Calculations on Ir [Fm-3m] (in hydrostatic tension) with r²SCAN (remark: not checked against measurements; in r2SCAN an instability sets in before the peak) yield an ideal hydrostatic tensile strength (first peak of the true stress) of 52.7 GPa, an engineering mean linear strain at the peak stress of 14 % and a ratio of the ideal strength to the triaxial modulus 3B of 0.046.

With DFT-LDA, we obtain for AlN (wurtzite), Mg content 8.33% and Ta content 4.17% of cation sites (cell and ions relaxed to zero stress, single Al42Mg4Ta2N48 SQS cell) a static permittivity perpendicular to c (at fixed strain) of 8.46 and a static permittivity along c (at fixed strain) of 10.26.

With ωB97M-V/C-PCM//B3LYP-D4, we obtain for F⁻-induced Ge–Sn bond scission in the GeSn model cluster Ge(OH)3-SnH3 in water (3 extra explicit H2O, [etchant] = 1 M, associative pathway) (remark: this method missed its lab check) a Gibbs energy of the third intermediate relative to the separated reactants (with the bond broken and a new group on the center, 25 °C) of 58.7 kJ/mol, a Gibbs energy of the fourth transition state relative to the separated reactants (H transfer, 25 °C) of 78.6 kJ/mol and a Gibbs energy of the product complex relative to the separated reactants (25 °C) of 8.4 kJ/mol.

With r²SCAN ΔSCF, we obtain for a vacant O site in rock-salt magnesium oxide (charge 0, atom: O with 6 Mg at 2.10 to 2.11 Å, 3.0 Å from the defect) (remark: such values missed their lab check) a core-level O 1s binding-energy shift (relative to the perfect crystal) of -0.12 eV, an initial-state part of the O 1s shift (relative to the perfect crystal) of 0.02 eV and a final-state (screening) part of the O 1s shift (relative to the perfect crystal) of -0.14 eV.

Calculations on GaF3 + SiH2Cl2 → Ga(SiHCl2)F2 + HF (silylation, gas phase) with CCSD(T)//ωB97X-D3(BJ) (remark: not checked against measurements) yield a reaction enthalpy at 298 K of 48.1 kJ/mol.

Calculations on wurtzite AlN with Mg on 6.25% of the cation sites and compensating vacancies on 2.08% of the N sites (0 GPa, Al45Mg3N47 quasirandom supercell, single configuration, one polar domain) with GGA-PBEsol (remark: not checked against measurements) yield an elastic constant C11 of 343 GPa, an elastic constant C12 of 130 GPa, an elastic constant C13 of 104 GPa, an elastic constant C33 of 309 GPa and an elastic constant C44 of 101 GPa.

Calculations on an isolated pair of neutral Ca and Cs atoms (lowest electronic state found, head-on collision, by centre-of-mass energy) with scalar-relativistic PBE0 (remark: not checked against measurements) yield a distance of closest approach (at 1000 eV) of 0.611 Å and a distance of closest approach (at 3000 eV) of 0.4205 Å.

Calculations on the gas-phase dissociative ionization e⁻ + CoCp(N2) → Co(N2) + Cp⁺ + 2 e⁻ with B2GP-PLYP-D3(BJ)//ωB97X-D3(BJ) (remark: not checked against measurements; a ground state's spin is unsure) yield a thermochemical threshold energy at 0 K of 12.10 eV.

With r²SCAN+rVV10//rev-vdW-DF2, we obtain for Al(CH3)Cl2 adsorbed on the Al/Ni termination of NiAl(110) (remark: the same calculation in rev-vdW-DF2 missed its lab check on binding energies) a harmonic free energy of adsorption at 10 Pa (200 °C) of -0.37 eV, a harmonic free energy of adsorption at 10 Pa (300 °C) of -0.11 eV and a harmonic free energy of adsorption at 10 Pa (400 °C) of 0.15 eV.

With transition-state theory on optB88-vdW//r²SCAN+rVV10, we obtain for the reaction N-H* + WF6 → N-WF5* + HF at a full inhibitor layer of acetic acid (bound by AcOH + NH2* → C2H3O2* + NH3; 4.3 per nm²) on non-crystalline Si3N4 with 4.3 surface NH2 and 4.3 surface NH per square nanometer (1.16 nm² surface unit cell, gas-phase pressure of 10 Pa) (remark: not checked against measurements; its edge-sharing tetrahedra may be unusually reactive; one patch of a glass that a learned potential made; the slab has a lower form; with estimated vibrations) a log10 of the net rate per site in s⁻¹, ignoring competing reactions (250 °C) of -7.2, a log10 of the net rate per site in s⁻¹, ignoring competing reactions (400 °C) of -5.7 and a log10 of the net rate per site in s⁻¹, ignoring competing reactions (550 °C) of -4.7.

With RPBE//rev-vdW-DF2, we obtain for WOI adsorbed on Si-terminated tetragonal WSi2(112) (remark: the same calculation in rev-vdW-DF2 missed its lab check) an adsorption energy (negative if bound) of -5.05 eV and a formation energy (against W(s), HI(g), H2O(g) and H2(g)) of -1.66 eV.

With r²SCAN, we obtain for an O atom (bonded to 1 In, 1 Ga and 2 Zn; 2.68 Å from the defect) at interstitial H (charge -1; as H on metal; nearest metals Zn at 1.7 Å, In at 1.8 Å, Ga at 2.9 Å, Zn at 3.0 Å and In at 3.2 Å) in am-InGaZnO4 (remark: such values missed their lab check; a learned potential made the glass; usually not the lowest form at this charge; includes a lasting rearrangement of the glass) a quadrupole coupling C_Q of ¹⁷O of 1.48 MHz and a field-gradient asymmetry η of 0.36.

With r²SCAN+rVV10, we obtain for the band of the Si-P stretch of PH2 bonded to Si (mixed with the motion of the slab's own bonds; one mode per cell) at the reacting site after the step PH3(g) → PH2* + H* (at two bonded surface atoms (bare Si and bare Si)) on otherwise H-passivated (110) surface of Si (simulation cell of 1.3 nm²) (remark: not checked against measurements; this method's intensities are noisy on Si and Ge, and weak ones by twofold or more; the product may have lower forms) an infrared intensity (per cell, field normal to the surface) of 1.4 km/mol.

With optB88-vdW//rev-vdW-DF2, we obtain for SiBrI* on Si-terminated TaSi2(10-12) (remark: the same calculation in rev-vdW-DF2 missed its lab check; some starts fell apart, so it may be short-lived) a formation energy (against HBr(g), SiH4(g), HI(g) and H2(g)) of -2.28 eV.

With r²SCAN+rVV10, we obtain for individual K atom on a free-standing 1H-MoS2 membrane with a hole of one Mo atom and the six S atoms bonded to it (remark: not checked against measurements; the empty opening is metastable) a barrier to pass through the sheet from where it lands of 1.62 eV.

Calculations on the gas-phase reaction Se(NMe2)2 + NH3 → Se(NH2)(NMe2) + HNMe2 with transition-state theory on PBE0-D3(BJ)//ωB97M-V (remark: not checked against measurements; the barrier from the reactants' complex may be much higher) yield a log10 of the rate per molecule in s⁻¹ under 100 Pa of the co-reactant (200 °C) of -12.3, a log10 of the rate per molecule in s⁻¹ under 100 Pa of the co-reactant (300 °C) of -9.7 and a log10 of the rate per molecule in s⁻¹ under 100 Pa of the co-reactant (400 °C) of -8.0.

With PBEsol on HSE06 geometries, we obtain for a Fe dopant on a Hf site in monoclinic hafnia (charge 0, spin 2, about C1 symmetry, nucleus: Fe with 6 O at 1.82 to 2.26 Å, part of the defect and with the most spin) (remark: transition-metal guests' couplings missed their lab check; the ground state is unsure; the orbital term is left out, and may be large) an isotropic ⁵⁷Fe hyperfine coupling a of -13.9 MHz and an axial ⁵⁷Fe hyperfine coupling b (A∥ = a + 2b) of 3.44 MHz.

Calculations on an O atom (bonded to 2 In and 1 Ga; 3.54 Å from the defect) at interstitial H (charge -1; as a hydroxyl; nearest metals Ga at 2.4 Å, In at 2.7 Å, In at 2.8 Å, Zn at 3.0 Å and In at 3.0 Å) in non-crystalline In–Ga–Zn oxide with [In]:[Ga]:[Zn] = 1:1:2 with r²SCAN (remark: not checked against measurements; a learned potential made the glass; it may ionize in a larger cell; metals trap two of the electrons, and in HSE06 such forms are almost never as stable as charge +1; includes a lasting rearrangement of the glass; without the cell's charged background, about 0.2 eV higher per unit of positive charge; with the core hole its sign may differ) yield an initial-state O 1s binding-energy shift (relative to its element's mean in the defect-free film) of 0.00 eV and an initial-state O 1s binding-energy shift (relative to the same atom without the defect) of -0.11 eV.

Calculations on *CH2CH → *CH2 + *CH on the Si-terminated (10-12) facet of NbSi2 with RPBE//rev-vdW-DF2 (remark: not checked against measurements) yield a reaction energy (each species adsorbed separately) of -0.14 eV.

Calculations on O_i defect in amorphous In-Ga-Zn oxide, cation ratio In:Ga:Zn = 4:1:1 (charge -2, as an oxide ion, with O bonded to In at 2.10 Å, In at 2.20 Å, In at 2.20 Å, In at 2.31 Å) with r²SCAN (remark: a learned potential made the glass) yield a highest harmonic wavenumber of the defect's atoms, with the host held of 509 cm-1 and a Bader charge of that O of -1.30 e.

Calculations on one Al atom on a free-standing octahedral (1T) HfS2 monolayer missing one S atom from its upper face (adsorbed from above, 47-atom sheet supercell) with HSE06+rVV10 on r²SCAN+rVV10 geometries yield a highest filled level relative to the vacuum (on the atom's side) of -5.05 eV and a lowest empty level relative to the vacuum (on the atom's side) of -4.76 eV.

With r²SCAN, we obtain for an additional N atom in a-Ti42Si8N50 (in one cell, at the highest saddle of the easiest endless path, with nearby atoms Ti 1.89, Ti 1.99, Si 2.21 Å away) (remark: a learned potential made the glass) an imaginary vibrational frequency of N in the fixed host (lowest of three modes) of 313 cm⁻¹, a vibrational frequency of N in the fixed host (middle of three modes) of 369 cm⁻¹ and a vibrational frequency of N in the fixed host (highest of three modes) of 689 cm⁻¹.

With RPBE, we obtain for interstitial O impurity at an asymmetric Σ27 grain boundary in fcc Rh, (1 -4 1)/(-11 -4 5), misorientation 35.4° (site ranked 3 of 146 by stability with a machine-learned interatomic potential (1 = most stable), 1.09 solute atoms/nm²) (remark: not checked against measurements) a segregation energy from its most stable site in bulk Rh (negative if bound) of -1.97 eV.

Calculations on a pair of neutral F and Sr atoms in vacuum (state: lowest found, energy reference: free atoms) with scalar-relativistic Hartree-Fock (remark: not checked against measurements) yield an interaction energy (1.6 Å apart) of -0.303 eV and an interaction energy (1.8 Å apart) of -3.137 eV.